DFT results

Fm-3m Ag(110) on Pnma LaInO3(100) was studied in r2SCAN+rVV10 with HSE06 band edges (remark: this method failed a lab check: a barrier's change between two metals on one substrate), where its n-type SBH equals 1.64 eV and its p-type SBH equals 2.71 eV.
tetragonal La2Ru2Si2O (No. 115) was studied in GGA-PBEsol, where its shear modulus equals 43 GPa and its modulus of elasticity equals 111 GPa.
Within r2SCAN+rVV10, tetragonal HfO2 (101) on cubic CdTe (110) is found to have an interfacial work of separation of 0.465 J m-2, a shortest interatomic distance across the interface of 2.32 Å and an interfacial dipole energy of -0.175 eV.
Within r²SCAN, monoclinic NbV2W7 intermetallic (No. 10) is found to have an average volume per atom of 16 Å³ per atom.